{"formula": "Ba2OsInO6 (barium osmium indium oxide)", "sg": "Fm-3m, No. 225", "case": "neutral indium monovacancy, 40-atom cell", "xc": "GGA-PBEsol", "remark": "not the ground state; doubtful", "cell spin magnetic moment [μB]": 3, "largest local spin magnetic moment μ_spin [μB]": 1.268}
{"formula": "Al6BAs7", "sg": "R3m, No. 160", "case": "neutral boron monovacancy, 56-atom cell", "xc": "HSE06 hybrid DFT", "cell spin magnetic moment [μB]": 1, "largest local spin magnetic moment μ_spin [μB]": 0.074}
{"formula": "Ga2TeSe", "case": "neutral antisite gallium on the tellurium sublattice in a sheet, 32-atom cell", "xc": "DFT-LDA", "remark": "doubtful", "cell spin magnetic moment [μB]": 0.000, "largest local spin magnetic moment μ_spin [μB]": 0.000}
{"formula": "BiSbSeTe2", "case": "Sn substituting for Sb in a sheet, 1 in 7", "xc": "WC", "cell spin magnetic moment [μB]": 0.929, "largest local spin magnetic moment μ_spin [μB]": 0.108}
{"formula": "Na2ThP2 (sodium thorium phosphide)", "sg": "P-3m1, No. 164", "case": "silicon at the phosphorus position, 1 in 18", "xc": "DFT-LDA", "cell spin magnetic moment [μB]": 0.995, "largest local spin magnetic moment μ_spin [μB]": 0.144}
{"formula": "Mg2Cd3S4Te", "sg": "I-4m2", "case": "Cu substituting for Mg, 10% Cu", "xc": "GGA-PBEsol", "cell spin magnetic moment [μB]": 0.998, "largest local spin magnetic moment μ_spin [μB]": 0.187}
{"formula": "BiSeI", "sg": "P21/m, No. 11", "case": "tellurium at the iodine position, 1 in 8", "xc": "mBJ", "remark": "doubtful: the moment doesn't fit the electron count, so bands are partly filled on this k-mesh", "cell spin magnetic moment [μB]": 0.702, "largest local spin magnetic moment μ_spin [μB]": 0.195}
{"formula": "In5Al3P7As", "sg": "R3m", "case": "neutral In vacancy (site 2 of 5), 64-atom cell", "xc": "GGA-PBEsol", "remark": "doubtful", "cell spin magnetic moment [μB]": 1.074}
{"formula": "ZnNiGeO4", "sg": "Cmcm, No. 63", "case": "fluorine at the oxygen position (3-fold site), 4.17% F", "xc": "OFR2", "remark": "not the ground state; doubtful: the moment doesn't fit the electron count, so bands are partly filled on this k-mesh", "cell spin magnetic moment [μB]": 11.42, "largest local spin magnetic moment μ_spin [μB]": 1.595}
{"formula": "Ag2MnF6 (silver manganese fluoride)", "sg": "C2/m, No. 12", "case": "oxygen at the fluorine position (site 2 of 2), 16.7% O", "xc": "PBE0", "cell spin magnetic moment [μB]": 2, "largest local spin magnetic moment μ_spin [μB]": 2.834}
{"formula": "LaYO3 (lanthanum yttrium oxide)", "sg": "R-3, No. 148", "case": "zirconium at the yttrium position, 1 in 6", "xc": "r2SCAN meta-GGA", "cell spin magnetic moment [μB]": 1, "largest local spin magnetic moment μ_spin [μB]": 0.136}
{"formula": "tetragonal TiMg2O4", "case": "scandium at the titanium position, 1 in 4", "xc": "mBJ", "cell spin magnetic moment [μB]": 1.002, "largest local spin magnetic moment μ_spin [μB]": 0.407}
{"formula": "Al6GaN3P4", "sg": "R3m, No. 160", "case": "neutral aluminum monovacancy (site 1 of 6), 42-atom cell", "xc": "r2SCAN meta-GGA", "remark": "doubtful", "cell spin magnetic moment [μB]": 0.375, "largest local spin magnetic moment μ_spin [μB]": 0.075}
{"formula": "SbI3Cl8", "sg": "P-1, No. 2", "case": "selenium at the iodine position (next to 2 I), 16.7% Se", "xc": "r2SCAN+D4", "cell spin magnetic moment [μB]": 1, "largest local spin magnetic moment μ_spin [μB]": 0.206}
{"formula": "K3NaZn2Sn2 intermetallic", "sg": "Pm, No. 6", "case": "neutral hydrogen interstitial defect, 32-atom cell", "xc": "r2SCAN+rVV10", "remark": "doubtful", "cell spin magnetic moment [μB]": 0.250, "largest local spin magnetic moment μ_spin [μB]": 0.014}
{"formula": "tetragonal PbTiO3", "sg": "P4mm", "case": "As substituting for Ti, 1 in 8", "xc": "GGA-PBEsol", "cell spin magnetic moment [μB]": 1, "largest local spin magnetic moment μ_spin [μB]": 0.159}
{"formula": "M'-TaYO4", "case": "sodium at the tantalum position, 25% Na", "xc": "r2SCAN meta-GGA", "cell spin magnetic moment [μB]": 4, "largest local spin magnetic moment μ_spin [μB]": 0.790}
{"formula": "InGa6AlN8 (indium gallium aluminum nitride)", "sg": "P3m1, No. 156", "case": "neutral nitrogen self-interstitial, 48-atom cell", "xc": "HSE06 hybrid DFT", "cell spin magnetic moment [μB]": 1}
{"formula": "Cs2CaI4 (cesium calcium iodide)", "sg": "I4/mmm, No. 139", "case": "selenium at the iodine position (2-fold site), 1 in 20", "xc": "DD-r2SCANH", "cell spin magnetic moment [μB]": 1, "largest local spin magnetic moment μ_spin [μB]": 0.522}
{"formula": "CaWO4 (calcium tungsten oxide)", "sg": "C2/c, No. 15", "case": "rhenium at the tungsten position, 1 in 4", "xc": "r2SCAN meta-GGA", "cell spin magnetic moment [μB]": 1}
{"formula": "Mg3In2SnO8 (magnesium indium tin oxide)", "sg": "Cm, No. 8", "case": "neutral antisite magnesium on the indium sublattice (site 1 of 2), 28-atom cell", "xc": "r2SCAN meta-GGA", "cell spin magnetic moment [μB]": 1, "largest local spin magnetic moment μ_spin [μB]": 0.195}
{"formula": "BaBiO3 (barium bismuth oxide)", "sg": "R3, No. 146", "case": "tin at the bismuth position (site 2 of 2), 1 in 8", "xc": "DFT-LDA", "remark": "doubtful: a missing or small moment may come from starting with too little spin, or none", "cell spin magnetic moment [μB]": 0.001, "largest local spin magnetic moment μ_spin [μB]": 0.000}
{"formula": "LiScTi2O6 (lithium scandium titanium oxide)", "sg": "R3, No. 146", "case": "neutral antisite lithium on the scandium sublattice, 40-atom cell", "xc": "r2SCAN+D3(BJ)", "cell spin magnetic moment [μB]": 2, "largest local spin magnetic moment μ_spin [μB]": 0.478}
{"formula": "LiH2SeI", "sg": "Pmma, No. 51", "case": "arsenic at the selenium position, 1 in 8", "xc": "vdW-DF2", "cell spin magnetic moment [μB]": 0.999, "largest local spin magnetic moment μ_spin [μB]": 0.367}
{"formula": "ZnIn2SnO6 (zinc indium tin oxide)", "sg": "R3, No. 146", "case": "bismuth at the tin position, 1 in 7", "xc": "DD-r2SCANH", "remark": "doubtful", "cell spin magnetic moment [μB]": 1}
{"formula": "Al2InNP2", "sg": "I-4m2, No. 119", "case": "carbon at the nitrogen position, 1 in 5", "xc": "r2SCAN meta-GGA", "cell spin magnetic moment [μB]": 1, "largest local spin magnetic moment μ_spin [μB]": 0.534}
{"formula": "β′-MoO3", "case": "lutetium at the molybdenum position (site 1 of 2), 1 in 8", "xc": "DFT-LDA", "cell spin magnetic moment [μB]": 2.998, "largest local spin magnetic moment μ_spin [μB]": 0.642}
{"formula": "InGa3Te3S", "sg": "P3m1", "case": "neutral In-on-S antisite, 32-atom cell", "xc": "DFT-LDA", "remark": "doubtful: the moment doesn't fit the electron count, so bands are partly filled on this k-mesh", "cell spin magnetic moment [μB]": 0.774, "largest local spin magnetic moment μ_spin [μB]": 0.199}
{"formula": "Rb2CuVS4 (rubidium copper vanadium sulfide)", "sg": "Fddd, No. 70", "case": "tin at the vanadium position, 1 in 4", "xc": "r2SCAN meta-GGA", "cell spin magnetic moment [μB]": 0.997, "largest local spin magnetic moment μ_spin [μB]": 0.182}
{"formula": "TiS2 (titanium sulfide)", "sg": "I41/amd, No. 141", "case": "ruthenium at the titanium position, 1 in 8", "xc": "GGA-PBEsol", "remark": "doubtful", "cell spin magnetic moment [μB]": 0.223, "largest local spin magnetic moment μ_spin [μB]": 0.140}
{"formula": "AlN (aluminum nitride)", "sg": "Fm-3m, No. 225", "case": "molybdenum at the aluminum position, 1 in 27", "xc": "WC", "cell spin magnetic moment [μB]": 3, "largest local spin magnetic moment μ_spin [μB]": 1.823}
{"formula": "Sr4P2ClBr", "sg": "P2/m", "case": "neutral P vacancy (site 1 of 2), 32-atom cell", "xc": "GGA-PBEsol", "remark": "doubtful", "cell spin magnetic moment [μB]": 0.266, "largest local spin magnetic moment μ_spin [μB]": 0.007}